1. BCu2InSe4 (C2, no. 5): BLYP+D3(BJ) calculated band-gap energy 0.80 eV
2. C2Nb2Ta (C2/c, no. 15): DFT-r2SCAN bulk modulus K 245 GPa
3. Cu3HgPd (C2/c, no. 15): AM05 electronic density of states near the Fermi level (within about 0.2 eV) 0.305 states/eV per atom
4. Cd4ZnGaN2 (P-6m2), on the lattice of Co4ZnGaN2: vdW-DF-cx electronic density of states near the Fermi level (within about 0.2 eV) 0.401 states/eV per atom
5. Cd3Pb3S2Se4 (P3m1, no. 156): DFT-HSE06 mean atomic volume 32.5 Å³/atom
6. Al4Ca2PdPt5 (Cmmm, no. 65): DFT (LDA) E_form -1.04 eV/atom
7. Si (P42/mnm): mBJ median optical transition energy 4.607 eV
8. C18H14N2O2S2 (P21/c, no. 14): DFT-r2SCAN (remark: doubtful: it includes the strain energy of another functional's geometry) E_form -0.12 eV/atom
9. La4OTl2 (I4/mmm, no. 139): MACE-MPA-0 (machine-learned potential) second-order elastic constant C44 14.74 GPa, VRH Poisson's ratio 0.323, aggregate compressional wave velocity VP 3.163 km/s, transverse elastic wave velocity in the polycrystal 1.616 km/s, Debye characteristic temperature from elastic data 173.9 K
10. CoFePtV (Pmmm, no. 47): PET-OMat-S (machine-learned potential) frequency of the lowest Γ-point optical mode (negative values denote imaginary frequencies) 116.6 1/cm
11. CS2 (P42/mnm): HSE06+D3 electron effective mass m* 1.53 m_e
12. O6SbSrTa (P312, no. 149): DFT-PBEsol frequency of the lowest Γ-point optical mode (negative values denote imaginary frequencies) 86.58 1/cm
13. Ba2CdSrTe4 (P2/m, no. 10): PET-OMat-S (machine-learned potential) mean atomic volume 39.0 Å³/atom
14. PrRbSe2 (R-3m, no. 166), +1.6% biaxial strain parallel to (10-10): DFT-PBEsol spin polarization ratio near the Fermi energy 100 %, maximum site-projected spin moment 1.948 μ_B, ⟨σ∥⟩ (tension positive) 0.959 GPa
15. Nb6MoCo5 (Immm): DFT (LDA) electronic density of states near the Fermi level (within about 0.4 eV) 1.304 states/eV per atom, spin polarization ratio near the Fermi energy -2.41 %, maximum site-projected spin moment 1.022 μ_B
16. AlCd2In3S8 (R-3m, no. 166): DFT-PBEsol hole effective mass mh* harmonically averaged over directions 1.235 m_e, G_Hill 25.77 GPa, E_Hill 69.39 GPa, second-order elastic constant C11 121.2 GPa, second-order elastic constant C12 58.97 GPa
17. C7H8O2Te (P-1, no. 2), at 4 gigapascals: r²SCAN+D3(BJ)-ATM (remark: doubtful: the cell isn't fully relaxed) mean atomic volume 8.8 Å³/atom
18. Cu2MoSe4 (I-42m, no. 121): DFT-r2SCAN hole effective mass mh* harmonically averaged over directions 0.734 m_e
19. HgLi2S3SeSi (Cm, no. 8): DFT-PBEsol bulk modulus K 43 GPa
20. Na3PS4 (Pmn21, no. 31): r²SCAN+D3(BJ) (remark: doubtful: it includes the strain energy of another functional's geometry) E_form -1.05 eV/atom
21. B2TiV (Amm2, no. 38): TM E_form -0.92 eV/atom
22. C5MoVZr3 (Cm, no. 8): PET-OMat-S (machine-learned potential) (remark: without LO-TO splitting) highest-frequency Γ mode without LO–TO splitting 654 1/cm
23. HfMoSe8Sn2 (C2/m, no. 12), -1.5% biaxial strain parallel to (010): DFT-HSE06 maximum site-projected spin moment 1.692 μ_B
24. CoFeSn (P3m1, no. 156): PET-OMat-S (machine-learned potential) G_Hill 53.26 GPa, E_Hill 141.7 GPa, second-order elastic constant C11 231.0 GPa, second-order elastic constant C12 101.5 GPa, second-order elastic constant C13 94.85 GPa, second-order elastic constant C33 212.8 GPa
25. In3NP2 (P3m1), +0.8% biaxial strain in the (0001) plane: DFT-r2SCAN strain perpendicular to the (0001) plane -0.460 %
26. MgO3Zr (Amm2, no. 38): DFT-PBEsol median optical transition energy 7.733 eV
27. C6CoCs2KN6 (Fm-3m, no. 225): rSCAN E_form -0.25 eV/atom
28. Cl4Cs2O2U (C2/m, no. 12): DFT-r2SCAN calculated direct gap Eg,dir 2.590 eV
29. Cr4HfZr (P-3m1, no. 164): MACE-MPA-0 (machine-learned potential) E_form -0.05 eV/atom
30. beta-C2CuRb: DFT-HSE06 E_form 0.24 eV/atom
31. C14H8Se2 (Pbca, no. 61), at 2 gigapascals: DFT (LDA) electron effective mass m* 1.89 m_e
32. willemite-II Si3N4 (I-43d): DFT-PBEsol frequency of the lowest Γ-point optical mode (negative values denote imaginary frequencies) 273.1 1/cm, average high-frequency dielectric constant 4.732, orientationally averaged refractive index in the long-wavelength limit 2.175, double refraction (ne − no) 0.000; vs experiment: Si3N4 (amorphous): electronic permittivity = 3.8; Si3N4 (phase not stated): refractive index = 2.03 (at 589 nm)